DFT results

At the r2SCAN level, K5HF4 (space group C2/m) shows an E_hull of 3 meV atom⁻¹, an atomisation energy per atom of 3.41 eV atom⁻¹ and a mass per unit volume of 2.34 g/cm3.